{"compound": "InGaAlBP4", "space_group": "No. 8", "method": "PET-MAD-S 1.6+D3(BJ) (machine-learned potential)", "energy of mixing from Ga2AlBP4 and In2AlBP4 in the Cm structure [meV/atom]": 5.030}